First-principles data

Na2TlPS4 (space group I-42m) by r2SCAN+rVV10 → electron effective mass m* 1.60 mₑ
InGaAl2N4 (space group P-42c), C substituting for N, 1 in 16 by PBEsol+SOC (remark: doubtful) → total magnetization of the cell 0.332 μB, largest local spin magnetic moment μ$_{spin}$ 0.081 μB, largest single-atom μ$_{orb}$ (magnitude) 0.000 μB
Y4BiP3S4 (space group I-42m) by GGA-PBEsol → average volume per atom 20.1 A^3/atom
Hg1 Rb6 S4 (space group P6$_{3}$mc), substitutional gold on the mercury site, 1 in 4 by PBE0-1/3 → calculated electronic gap between occupied and empty levels 1.989 eV, total magnetization of the cell 1 μB, largest local spin magnetic moment μ$_{spin}$ 0.287 μB
Ag1 Ca1 Ge2 (space group Pnma) by MACE-MPA-0 (machine-learned potential) → E$_{f}$ -0.37 eV per atom
SrLa2HfO6 (space group R3), neutral Sr vacancy, 40-atom cell, from the pure elements by HSE (remark: doubtful: it includes the strain energy of another functional's geometry) → ΔE$_{f}$ 9.37 eV
Co4 Fe1 Ni8 (space group C2/m), (1 1 0) facet, 9.5 Å film by BEEF-vdW → net spin moment 1.14 μB/atom
α-MgCl$_{2}$ (space group R$\bar{3}$m), sheet, 1 layer by r2SCAN+D3(BJ) → CBM depth below vacuum 1.53 eV
Hf1 N4 Nb1 Zr2 (space group P4/mmm), substitutional bismuth on the zirconium site, 1 in 8 by r²SCAN → a-axis lattice constant 3.225 Å, c 9.165 Å, doped-site bond distance d$_{avg}$, averaged over the 6 nearest neighbours 2.376 Å, volume change per atom 2.472 %
Mo1 Si2 Ta2 (space group P4/mbm) by MACE-MPA-0 (machine-learned potential) → average volume per atom 14.8 A^3/atom
Au1 Fe2 Rh1 (space group I4/mmm) by PET-OMat-S (machine-learned potential) → min. optical phonon freq. at Γ (imag. as negative) 102.4 cm-1
InAlP2 (space group I-42d), (110) surface, 8.0 Å film by GGA-PBEsol → surface energy γ 0.83 J m-2
chalcopyrite CuInTe$_{2}$, substitutional cadmium on the copper site, 1 in 8 by r²SCAN → substitutional energy 0.27 eV
Cu2 Hf1 S3 (space group P2$_{1}$/m), (1 0 0) facet, 6.0 Å film by SOGGA → CBM depth below vacuum 4.06 eV
Fe3 Ge1 (space group Pm$\bar{3}$m), substitutional bismuth on the iron site, 8.33% Bi by GGA-PBEsol → average DOS within approximately ±0.4 eV of the Fermi level 1.120 states/eV per atom, degree of spin polarisation around E$_{F}$ -40.00 %, total magnetization of the cell 22.48 μB, largest local spin magnetic moment μ$_{spin}$ 2.300 μB
Cd1 Ge1 S4 Tl2 (space group I$\bar{4}$2m), (0 0 1) facet, 6.5 Å film by r²SCAN → mean nearest-neighbor separation 2.496 Å, extent of the slab's atomic coordinates along the surface normal 6.420 Å, smallest interatomic separation 2.154 Å
Cu1 Pd1 V3 (space group I4mm) by optPBE-vdW (remark: doubtful: it includes the strain energy of another functional's geometry) → E$_{f}$ -0.10 eV per atom
Hf3 In3 Ti2 (space group P6$_{3}$/mcm), neutral hafnium antisite on the titanium site, 32-atom cell, from the pure elements by GGA-PBEsol → ΔE$_{f}$ 0.16 eV
Co1 Pt2 Rh5 V4 (space group C2/m) by GGA-PBEsol (remark: doubtful: it relaxed to a cell whose proportions differ from the given one's by over 8%) → average DOS within approximately ±0.4 eV of the Fermi level 0.986 states/eV per atom, formation energy referenced to the Cmmm phases of V$_{2}$Rh$_{3}$Pt and V$_{2}$Co$_{3}$Pt 5.928 meV atom⁻¹
NbGe2 (space group P6422), neutral Ge vacancy, 27-atom cell by r²SCAN → mean radial shift ⟨Δr⟩ of the defect's first neighbours (negative if inward) -0.024 Å, largest host-atom relaxation distance 0.164 Å
Ga4 In1 La2 Pt3 (space group P$\bar{4}$m2), neutral platinum self-interstitial, 30-atom cell, from the pure elements by HSE (remark: doubtful: it includes the strain energy of another functional's geometry) → ΔE$_{f}$ 0.42 eV
In2 O5 Sn1 (space group Cmcm), substitutional lead on the indium site, 1 in 8 by GGA-PBEsol → calculated maximum bandgap in the neighbourhood of the Fermi energy 0.753 eV, calculated electronic gap between occupied and empty levels 0.000 eV
Pd2NiAu3Sn6 (space group C2/m), (100) surface, 10.8 Å film by HSE → work function Φ 4.27 eV
Hf1 Ir2 Mn1 (space group Fm$\bar{3}$m), (1 1 0) facet, 6.7 Å film by HSE → work function Φ 4.56 eV